Calculated properties

Within hybrid DFT (HSE06), ordered Mg$_{0.25}$Hg$_{0.5}$Zn$_{0.25}$Se (#5) (remark: doubtful: it includes the strain energy of another functional's geometry) is found to have an energy difference ΔE with respect to the Pmm2 ordered configuration of -0.711 meV atom⁻¹.
Within PW91, ScBa2TaO6 (P4/mmm) (P4/mmm order with 33% unlike pairs) is found to have an energy difference ΔE with respect to the Pmm2 ordered configuration of 0.630 meV atom⁻¹.
In4PAs2Sb (Amm2) was studied in DFT (r2SCAN) (remark: doubtful: it includes the strain energy of another functional's geometry), where its energy difference ΔE with respect to the Pmm2 ordered configuration equals 11.27 meV atom⁻¹.
ordered WS$_{1.5}$Se$_{0.5}$ (#31) was studied in PET-OMat-S+D3(BJ) (machine-learned potential), where its energy difference ΔE with respect to the Pmm2 ordered configuration equals -2.676 meV atom⁻¹.
ordered Ga$_{0.75}$Al$_{0.25}$As$_{0.25}$P$_{0.5}$Sb$_{0.25}$ (#38) was studied in DFT (r2SCAN), where its energy difference ΔE with respect to the Pmm2 ordered configuration equals -9.841 meV atom⁻¹.
Within DFT (r2SCAN), ordered Sc$_{0.5}$In$_{0.25}$Ga$_{0.25}$N (#47) (remark: doubtful: it includes the strain energy of another functional's geometry) is found to have an energy difference ΔE with respect to the Pmm2 ordered configuration of 6.158 meV atom⁻¹.
SnZrPb$_{2}$O$_{6}$ (#107) was studied in HSEsol (remark: doubtful: it includes the strain energy of another functional's geometry), where its energy difference ΔE with respect to the Pmm2 ordered configuration equals -12.75 meV atom⁻¹.
ordered Sc$_{0.5}$In$_{0.5}$N (#123) was studied in PET-MAD-S 1.6 (machine-learned potential), where its energy difference ΔE with respect to the Pmm2 ordered configuration equals 13.50 meV atom⁻¹.
Within DFT (r2SCAN), ZrHfCN (#8) (remark: doubtful: it includes the strain energy of another functional's geometry) is found to have an energy difference ΔE with respect to the Pmm2 ordered configuration of 12.94 meV atom⁻¹.
InGaAl2N4 (Pm) was studied in PBE+D3(BJ) (remark: doubtful: it includes the strain energy of another functional's geometry), where its energy difference ΔE with respect to the Pmm2 ordered configuration equals 0.820 meV atom⁻¹.
ordered InP$_{0.25}$As$_{0.75}$ (#38) was studied in optB88-vdW (remark: doubtful: it includes the strain energy of another functional's geometry), where its energy difference ΔE with respect to the Pmm2 ordered configuration equals 1.694 meV atom⁻¹.
InGaAsSb (Pm) was studied in PET-OMat-S (machine-learned potential), where its energy difference ΔE with respect to the Pmm2 ordered configuration equals 3.057 meV atom⁻¹.
Within HSE03, SnHfPb$_{2}$O$_{6}$ (#107) (remark: doubtful: it includes the strain energy of another functional's geometry) is found to have an energy difference ΔE with respect to the Pmm2 ordered configuration of -9.236 meV atom⁻¹.
ordered In$_{0.5}$Ga$_{0.5}$P$_{0.5}$Sb$_{0.5}$ (#6) was studied in hybrid DFT (HSE06) (remark: doubtful: it includes the strain energy of another functional's geometry), where its energy difference ΔE with respect to the Pmm2 ordered configuration equals 9.366 meV atom⁻¹.
Nb$_{2}$CN (#47) (P4/mmm ordering) was studied in SevenNet-l3i5 (machine-learned potential), where its energy difference ΔE with respect to the Pmm2 ordered configuration equals 23.65 meV atom⁻¹.
Within PET-OMat-S (machine-learned potential), ordered W$_{0.5}$Mo$_{0.5}$O$_{3}$ (#63) (Cmcm ordering, 100% unlike pairs) (remark: doubtful: the cells may differ in a second way, such as a distortion that only some of them made, so their differences needn't come from the stated change) is found to have an energy difference ΔE with respect to the Pmm2 ordered configuration of 8.602 meV atom⁻¹.
Within PET-MAD-S 1.6 (machine-learned potential), Nb$_{4}$CN$_{3}$ (#12) (P$\bar{3}$m1 ordering) is found to have an energy difference ΔE with respect to the Pmm2 ordered configuration of -3.137 meV atom⁻¹.
Within optB88-vdW, ordered Ga$_{0.5}$Al$_{0.5}$P$_{0.5}$Sb$_{0.5}$ (#17) (remark: doubtful: it includes the strain energy of another functional's geometry) is found to have an energy difference ΔE with respect to the Pmm2 ordered configuration of -0.175 meV atom⁻¹.
Within DFT-PBEsol, ordered Ga$_{0.75}$Al$_{0.25}$Sb (#38) (remark: doubtful: it includes the strain energy of another functional's geometry) is found to have an energy difference ΔE with respect to the Pmm2 ordered configuration of 0.027 meV atom⁻¹.
ordered AlP$_{0.25}$As$_{0.5}$Sb$_{0.25}$ (#38) was studied in DFT-PBE (remark: doubtful: it includes the strain energy of another functional's geometry), where its energy difference ΔE with respect to the Pmm2 ordered configuration equals 15.76 meV atom⁻¹.
ordered In$_{0.25}$Ga$_{0.25}$Al$_{0.5}$P$_{0.75}$As$_{0.25}$ (#38) (Amm2 ordering, 100% unlike pairs) was studied in DFT (r2SCAN) (remark: doubtful: it includes the strain energy of another functional's geometry), where its energy difference ΔE with respect to the Pmm2 ordered configuration equals -0.654 meV atom⁻¹.
ordered Ta$_{0.5}$Nb$_{0.5}$P (#8) was studied in rev-vdW-DF2 (remark: doubtful: it includes the strain energy of another functional's geometry), where its energy difference ΔE with respect to the Pmm2 ordered configuration equals 0.092 meV atom⁻¹.
SnTiBa$_{2}$O$_{6}$ (#123) was studied in PET-OMAD-S (machine-learned potential), where its energy difference ΔE with respect to the Pmm2 ordered configuration equals -1.440 meV atom⁻¹.
Within r2SCAN0, Pb2ZrTiO6 (Amm2) (remark: doubtful: it includes the strain energy of another functional's geometry) is found to have an energy difference ΔE with respect to the Pmm2 ordered configuration of 6.560 meV atom⁻¹.
ZnHg$_{2}$PbTe$_{4}$ (#38) was studied in DFT-PBEsol, where its energy difference ΔE with respect to the Pmm2 ordered configuration equals 26.00 meV atom⁻¹.
ordered MoS$_{1.5}$Se$_{0.5}$ (#31) was studied in rev-vdW-DF2, where its energy difference ΔE with respect to the Pmm2 ordered configuration equals -2.798 meV atom⁻¹.
Within DFT-PBE, Al$_{3}$In$_{3}$P$_{3}$Sb$_{2}$As (#39) is found to have an energy difference ΔE with respect to the Pmm2 ordered configuration of -9.942 meV atom⁻¹.
Within GFN1-xTB (tight binding), In3P2As (Imm2) is found to have an energy difference ΔE with respect to the Pmm2 ordered configuration of -2.110 meV atom⁻¹.
ordered InP$_{0.5}$Sb$_{0.5}$ (#115) (P$\bar{4}$m2 ordering, 33% unlike pairs) was studied in LAK (remark: doubtful: it includes the strain energy of another functional's geometry), where its energy difference ΔE with respect to the Pmm2 ordered configuration equals -4.896 meV atom⁻¹.
Ba2HfTiO6 (P4/mmm) was studied in PET-OMAD-S (machine-learned potential) (remark: doubtful: the cells may differ in a second way, such as a distortion that only some of them made, so their differences needn't come from the stated change), where its energy difference ΔE with respect to the Pmm2 ordered configuration equals 3.329 meV atom⁻¹.
ordered W$_{0.5}$Mo$_{1.5}$N (#115) (P$\bar{4}$m2 ordering, 50% unlike pairs) was studied in DFT-PBE (remark: doubtful: it includes the strain energy of another functional's geometry), where its energy difference ΔE with respect to the Pmm2 ordered configuration equals -1.404 meV atom⁻¹.
Within DFT-PBEsol, ordered In$_{0.75}$Al$_{0.25}$P$_{0.5}$As$_{0.5}$ (#38) (Amm2 ordering, 42% unlike pairs) is found to have an energy difference ΔE with respect to the Pmm2 ordered configuration of 6.077 meV atom⁻¹.